First-principles data

According to LDA on r2SCAN+rVV10 geometries, La impurity replacing Hf at the 180° DW on (010) in the polar o-phase (Pca2_1) of HfO2 (tetragonal mode preserved across the wall, polar layers in registry, charge state -1, defect at (0, 0, 0) in the nonpolar parent cell, one defect per 106 Å² of wall) (remark: not checked against measurements; uncorrected for its images' field, which can attract the wall) has a defect–domain-wall binding energy (positive = attractive) of 0.267 eV and a magnitude of the defect energy difference between the two domains of 0.001 eV.
According to LAK ΔSCF on r2SCAN geometries, an O atom (neighbours Zn at 1.97 Å (which has 4 O), Zn at 2.01 Å (4 O), Zn at 2.01 Å (4 O), Zn at 2.07 Å (4 O); 2.76 Å from the defect) at interstitial H (charge -1; as H on metal; nearest metals Zn at 1.6 Å, Zn at 1.9 Å, In at 2.7 Å, Zn at 2.9 Å and Zn at 2.9 Å) in non-crystalline In-Zn oxide of metal composition In:Zn = 1:3 (remark: not checked against measurements; a learned potential made the glass; usually not the lowest form at this charge; includes a lasting rearrangement of the glass; without the cell's charged background, about 0.2 eV higher per unit of positive charge) has a ΔBE(O 1s) relative to the O mean in the defect-free film of -0.49 eV.
According to DFT (r2SCAN), the Ir(111)/CuAl(010) heterointerface (fcc Ir, C2/m CuAl) (bottom-up sequence, lattice matching 21:2 (surface cells), largest strain 1.6%, in-plane rotation of close-packed rows 3° per successive crystal) (remark: an idealized interface) has an interface plane spacing, Ir (lower) / CuAl (upper) of 2.09 Å, a smallest Ir–Al spacing between the lower Ir and the upper CuAl of 2.46 Å and a smallest Ir–Cu spacing between the lower Ir and the upper CuAl of 2.56 Å.
According to r2SCAN+rVV10, a loss peak (mostly the O-H stretch of hydrogen-bonded OH bonded to two Hf) in the infrared difference spectrum (after less before, reacting groups only, field normal to the surface, 20 cm-1 line width) of the step OH* + aniline → NHPh* + H2O on hydroxylated monoclinic HfO2(-111), with 2.3 terminal OH and 2.3 bridging OH per nm² (1.3 nm² cell) (remark: not checked against measurements; the product may have lower forms) has an integrated IR intensity of a single line as high as the loss peak, per cell of 38 km/mol.
According to r2SCAN-D4//ωB97X-D3(BJ), gaseous Sn(vinyl) (name: vinyltin) (remark: not checked against measurements) has an IE_v of 6.85 eV, an adiabatic ionisation energy of 6.81 eV, an E(neutral) − E(anion) with both at the neutral equilibrium geometry of 1.17 eV, an adiabatic electron affinity of 1.23 eV and a vertical detachment energy of the anion of 1.23 eV.
According to ωB97M-V/SMD//B3LYP-D4, the breaking of the Si–N linkage by the HF2⁻ ion in water for hydrogen-rich nitride or polysilazane modeled as the SiH3-NHSiH3 cluster (3 additional explicit H₂O, etchant at 1 mol L⁻¹, associative reaction path) (remark: this method missed its lab check; no saddle was found, so a constrained structure stands in for it) has a ΔE(TS2, Si–N cleavage) relative to separated reactants of -36.4 kJ mol⁻¹.
According to scalar-relativistic Hartree-Fock, the Mg–Xe pair (neutral atoms, isolated) (lowest-lying state found, unrestricted orbitals) (remark: unlike r2SCAN's) has a N↑ − N↓ at 0.4 Å separation of 4 and a N↑ − N↓ at 0.5 Å separation of 4.
At the rev-vdW-DF2 level, Rh(acac)(CO) adsorbed on Si-terminated MnP-type RhSi(011) (axes b < a < c) (acac: acetylacetonate) (remark: this method missed its lab check) shows an energy of formation from Rh(s), CH4(g), H2O(g) and H2(g) of 5.06 eV.
At the r2SCAN + transition-state theory with r2SCAN vibrations level, the Si adatom on Si/Ta-terminated C40 TaSi2(11-20) (ideal cut, lowest-energy termination) (remark: this method missed its lab check on pure metals' adatoms; this ideal face wouldn't be stable in equilibrium) shows a log₁₀(D∥ / cm² s⁻¹) of the defect at 300 °C, parallel to [001] of -14.1.
At the transition-state theory on RPBE//r2SCAN+rVV10 level, the ligand transfer F* + BCl3 → Cl* + BFCl2, which hands Cl to a top Y atom (originally bonded to 8 F) on (010) YF3 surface (1.66 nm² slab cell) (remark: r2SCAN+rVV10 missed its lab check on barriers; a lower path may exist; the products lie above the transition state; the saddle may be that of another motion) shows a base-10 logarithm of the forward rate per unoccupied site in s⁻¹, from the gas at 1 Torr, 250 °C of -5.0 and a base-10 logarithm of the forward rate per unoccupied site in s⁻¹, from the gas at 1 Torr, 350 °C of -4.1.
At the TASK on r2SCAN geometries level, bulk GaAs (F-43m) in which 1.56% of the arsenic sites are occupied by selenium (impurity density 3.4×10²⁰ cm⁻³) (neutral dopants arranged periodically, fixed undoped r2SCAN cell, without spin-orbit interaction) (remark: not checked against measurements) shows a dopant scattering strength for electrons 0.43 eV from the band edge at scattering vector 0.96 Å⁻¹, as rms matrix element times cell volume of 100 eV Å³.
According to a mean-field microkinetic model on optB88-vdW//rev-vdW-DF2 (worse than guessing on published processes), thermal rhodium ALD on Rh(211) with CpRh(η4-butadiene) pulsed first and H2 second (doses: 10 Pa for 2 s then 100 Pa for 10 s, with 5 s purges) (remark: this model missed its lab check; every site acts as a step edge in the model; the precursor already loosens a ligand as it lands; the model has no sink for the precursor's carbon, so any that stays limits growth; no growth of Rh; that may be false, as this functional puts deposition too far uphill) has a net growth per cycle (GPC) of Rh at 100 °C of 0.00 atoms/nm².
According to LAK on r2SCAN geometries, an O atom (bonded to 2 Ga and 1 Zn; 2.51 Å from the defect) at an O vacancy (charge 0; the missing O was bonded to 3 Ga; nearest metals Ga at 1.6 Å, Ga at 1.7 Å, Ga at 2.4 Å, Ga at 2.8 Å and Zn at 3.1 Å) in amorphous Ga-Zn oxide (Ga:Zn = 2:1) (remark: such values missed their lab check; a learned potential made the glass; includes a lasting rearrangement of the glass) has a ¹⁷O quadrupolar coupling constant C_Q of 5.12 MHz.
According to r2SCAN+rVV10 on rescaled rev-vdW-DF2 geometries, atomic Cl on the Si-terminated tetragonal MoSi2(112) surface (1.2 × 10¹⁴ Cl atoms/cm², lowest-energy position) (remark: the same calculation in rev-vdW-DF2 missed its lab check on pure metals) has an adsorption energy (Cl taken from gaseous HCl minus ½ H2, negative if exothermic) of -1.60 eV.
According to scalar-relativistic CCSD(T), the S–Y pair (neutral atoms, isolated) (lowest-energy state found, zero impact parameter, as a function of c.m. collision energy) (remark: not checked against measurements) has a minimum internuclear distance at a collision energy of 1000 eV of 0.531 Å and a minimum internuclear distance at a collision energy of 3000 eV of 0.3574 Å.
According to B3LYP-D4/C-PCM, the first transition state in the aqueous cleavage of the Si-O bond of Si(OH)2-O in the ring Si(OH)2O(SiH2O)3 (a cluster model of SiO2) by acid hydrolysis with H3O⁺ (3 further explicit waters, etchant at 1 mol/L, associative path; at this point: Si-O forms) has a Si–O(leaving group) distance of 1.672 Å, a magnitude of the imaginary vibrational frequency of 117 cm^-1, an incipient Si–O bond length of 2.280 Å and an angle of the bond being formed to the leaving-group bond of 176 degrees.
At the hybrid DFT (HSE06) level, oxygen vacancy with incorporated sulfur near the interface between amorphous HfO2 and the amorphous In3GaZn2O8 beneath it (0.5 Å from interface 1 on the amorphous In3GaZn2O8 side) (remark: one site in one model; one charge is only metastable; the glass itself may hold the carrier; includes a wider rearrangement of the stack; this method missed its lab check) shows a Fermi level above the amorphous In3GaZn2O8 VBM at which charge states +4 and +3 have equal formation energy of 2.80 eV.
According to RPBE//rev-vdW-DF2, the reaction OH* → H* + O* on Ir(111) precovered with 5.8 O per nm² (1.03 nm² cell) (remark: the barrier may be too high, as the path starts above the reactants' lowest state) has an activation barrier relative to the adsorbed reactant of 1.51 eV, a reverse reaction barrier with respect to separately adsorbed products of 1.15 eV and a transition-state energy relative to that on the clean surface, both referenced to the gas phase of 0.48 eV.
According to PBEsol + Kubo-Greenwood, randomly located aluminum vacancy defects (V_Al) in Al6Re (Cmcm) (Al-site fraction 7%, overall site fraction 6.1/100, no phonons, direction-averaged) (remark: not checked against measurements; the perfect host distorts too; many defects may have changed form on relaxing; not fully relaxed) has a residual electrical resistivity of 138 micro-ohm cm and a ratio of residual resistivity ρ0 to defect content of 23 μΩ cm per % of sites.
According to DFT (r2SCAN), an H atom (neighbours In at 1.87 Å (which has 4 O), In at 1.90 Å (4 O); nearest O at 2.68 and 2.70 Å) at an O vacancy holding one H (charge +1; as H on metal; the missing O was bonded to 2 In and 1 Ga; nearest metals In at 2.0 Å, Ga at 2.0 Å, In at 2.1 Å, Ga at 3.0 Å and In at 3.5 Å) in a-InGaZnO4 at a low density of 5.24 g/cm³ (remark: such values missed their lab check, which had only other elements; a learned potential made the glass) has a ²H quadrupole coupling constant C_Q of 0.059 MHz and an electric-field-gradient (EFG) asymmetry η of 0.28.
At the rev-vdW-DF2 level, MoCp2(NH) adsorbed on Mo/N-terminated β-Mo2N(001) (remark: the program warned about an electronic state; some starts fell apart, so it may be short-lived) shows a Bader net charge Q_ads of -0.98 e, a ΔΦ upon adsorption (1 adsorbate per 1.62 nm²) of -0.67 eV and an ω_max of the adsorbate (harmonic) of 3362 cm^-1.
At the PBEsol on rescaled r2SCAN geometries level, a free-standing 0.55 nm thick (100) film of IrSi (Pnma) (6 atomic layers, both faces Si-terminated and cut 1.00 Å above the next Ir layer, 300 K, current along [001]) (remark: not checked against measurements) shows a width-normalised Sharvin conductance GSh/W of 3.06 G₀/nm, a Sharvin conductance per unit cross section GSh/A of 0.429 ×10¹⁵ S/m², a ballistic conductance per unit area relative to bulk of 1.30 and a conductivity ratio σ/σ_bulk assuming equal, constant relaxation times of 1.30.
At the transition-state theory on optB88-vdW//r2SCAN+rVV10 level, the reaction GeH4 → GeH3* + H* on Si(100)-p(2×2) (bare surface, buckled dimers) (1.18 nm² slab cell, gas phase at 10 Pa) (remark: r2SCAN+rVV10 missed its lab check on sticking probabilities; a lower path may exist) shows a log10 of net reaction events per site per second at 150 °C, disregarding competing reactions of 2.3, a log10 of net reaction events per site per second at 250 °C, disregarding competing reactions of 2.2, a log10 of net reaction events per site per second at 350 °C, disregarding competing reactions of 2.1 and a log10 of net reaction events per site per second at 450 °C, disregarding competing reactions of 2.1.
At the hybrid DFT (HSE06) level, Cu on Ga's site in wurtzite GaN (P63mc) (in its lowest form at each charge) (remark: a doubtful electronic state; not checked against measurements) shows a change in defect formation energy at -1.5% volumetric strain under hydrostatic deformation, charge state 0 of 4 meV, a change in defect formation energy at +1.5% volumetric strain under hydrostatic deformation, charge state 0 of -6 meV, a formation energy at -2% (001) biaxial strain relative to the unstrained crystal, q = 0 of -138 meV, a formation energy at +2% (001) biaxial strain relative to the unstrained crystal, q = 0 of -77 meV, a strain-induced shift in formation energy for the lowest-energy defect orientation, uniaxial stress along [100], -1% strain, q = 0 of -25 meV and a strain-induced shift in formation energy for the lowest-energy defect orientation, uniaxial stress along [100], +1% strain, q = 0 of -50 meV.